Computed values

Ga2In3As3Sb2 in No. 119
functional: r²SCAN
lattice constant a: 4.324 Å
lattice constant c: 30.67 Å
density: 5.514 g/cm³
mean distance to the nearest neighbour: 2.615 Å
shortest distance from Ga to its first shell of neighbours: 2.542 Å
longest distance from Ga to its first shell of neighbours: 2.642 Å

Mo3Si4Ge2 in No. 5
functional: PET-OMAD-S (machine-learned potential)
bulk modulus: 192 GPa

SnV7 in No. 139
functional: LDA (VWN)
density of states within about 0.2 eV of the Fermi level: 1.328 states/eV per atom

NiTaGe in No. 129
functional: optB88-vdW
volume: 14.5 Å³ per atom